First-principles data

Compound & System & Functional & Remark & Reaction enthalpy at 298 K [eV] \\
\hline
reaction Mo(PhMe)2(g) + 20/3 (CH3)2NNH2(g) → Mo(s) + 20/3 CH3NCH2(g) + 20/3 HCN(g) + 22/3 CH4(g) & - & ωB97M-V with measured sublimation enthalpies & this method missed its lab check & 1.23 \\
reaction CoCp(CO)2(g) + 2/3 Si3H8(g) → CoSi2(s) + CpH(g) + 2 CO(g) + 13/6 H2(g) & - & ωB97M-V with measured sublimation enthalpies and rev-vdW-DF2's formation energy of the solid & this method missed its lab check & -2.05 \\
reaction 5 Ti(CH3)2Cp2(g) + 6 Si2Cl6(g) + 20 H2(g) → Ti5Si3(s) + 9 SiCl4(g) + 30 C2H4(g) & - & CCSD(T) with measured sublimation enthalpies and rev-vdW-DF2's formation energy of the solid & - & 6.12 \\
the reaction W((CH3)3CN)2(N(CH3)2)2(g) + 12 HCHO(g) → W(s) + 6 C2H2(g) + 12 CO(g) + 21 H2(g) + 2 N2(g) & - & ωB97M(2) with measured sublimation enthalpies & the same calculation in ωB97M-V missed its lab check & 17.24 \\
reaction Sc(MeCp)3(g) + SiH3N(CH3)2(g) → ScSi(s) + 3 cyclo[C(CH2)CHCHCHCH](g) + CH3NCH2(g) + 7/2 H2(g) & - & ωB97M(2) with measured sublimation enthalpies and rev-vdW-DF2's formation energy of the solid & the same calculation in ωB97M-V missed its lab check & 6.85 \\
nickel film growth reaction Ni(CH₂CHCH₂)₂(g) + 3 N₂H₄(g) → Ni(s) + 6 HCN(g) + 8 H₂(g) & - & ωB97M(2) with measured sublimation enthalpies & the same calculation in ωB97M-V missed its lab check & 4.60 \\
reaction 10 Ti(CH3)Cl3(g) + Si2Cl6(g) + 5 H2(g) → TiSi2(s) + 9 TiCl4(g) + 10 CH4(g) & - & ωB97M-V with measured sublimation enthalpies and rev-vdW-DF2's formation energy of the solid & this method missed its lab check & -9.28 \\
the reaction Pt(acac)2(g) → Pt(s) + 3 C2H4(g) + 4 CO(g) + H2(g) & acac: acetylacetonate & CCSD(T) with measured sublimation enthalpies & - & 3.12 \\
MoSi₂(s) formation via MoCl₅(g) + 9/4 Si₂H₆(g) → MoSi₂(s) + 5/2 SiCl₂(g) + 27/4 H₂(g) & - & ωB97M(2) with measured sublimation enthalpies and rev-vdW-DF2's formation energy of the solid & the same calculation in ωB97M-V missed its lab check & -2.99 \\
reaction Cu(hfac)2(g) + 5 H2(g) + 8 O2(g) → Cu(s) + 10 CO2(g) + 12 HF(g) & hfac: hexafluoroacetylacetonate & ωB97M-V with measured sublimation enthalpies & this method missed its lab check & -40.55 \\
reaction Cu(hfac)(cod)(g) + 3/2 Al(CH3)2Cl(g) + 7/3 H2(g) → CuAl(s) + 1/2 AlCl3(g) + cod(g) + 7/3 C2H2(g) + 2 CO(g) + 4/3 CH3(g) + 6 HF(g) & cod: 1,5-cyclooctadiene, hfac: hexafluoroacetylacetonate & ωB97M(2) with measured sublimation enthalpies and rev-vdW-DF2's formation energy of the solid & the same calculation in ωB97M-V missed its lab check & 6.17 \\
reaction Ir(C2H4)2(acac)(g) → Ir(s) + C2H4(g) + 5/2 C2H2(g) + 2 CO(g) + 3 H2(g) & acac: acetylacetonate & ωB97M-V with measured sublimation enthalpies & this method missed its lab check & 6.96 \\